Simulation summary

Compound  System  Method  Result
protonolysis reaction W(NH2)F5(g) + NH3(g) → W(NH2)2F4(g) + HF(g)  -  ωB97X-D3(BJ)  W-N distance (new bond in the first product) 1.93 Å; W-N Mayer bond order (new bond in the first product) 1.34; Hirshfeld charge on the W in the first product 0.86 e; H-F distance (new bond in the second product) 0.93 Å; H-F Mayer bond order (new bond in the second product) 0.97
the gas-phase ligand exchange W((CH3)3CN)2(N(CH3)2)2 + BH3 → WH((CH3)3CN)2(N(CH3)2) + BH2N(CH3)2  -  ωB97X-D3(BJ)  W-N distance (reacting bond in the first reactant) 1.97 Å; W-N Mayer bond order (reacting bond in the first reactant) 1.06; Hirshfeld charge on the W in the first reactant 0.65 e; B-H distance (reacting bond in the second reactant) 1.20 Å; B-H Mayer bond order (reacting bond in the second reactant) 0.98; Hirshfeld charge on the B in the second reactant 0.18 e
intermediate in the aqueous cleavage of the W-N bond of WO2(OH)-NHWO2OH (a cluster model of the oxidised surface of a nitride of W) by HF with H3O⁺  3 further explicit waters, etchant at 1 mol/L, its parts already together, a path on which the metal first binds the new group; at this point: with the bond whole and a new group other than water on the metal  B3LYP-D4/C-PCM  W-N distance (bond to the leaving group) 2.175 Å; W-F distance (new bond) 1.916 Å; angle between the new bond and the bond to the leaving group 160 degrees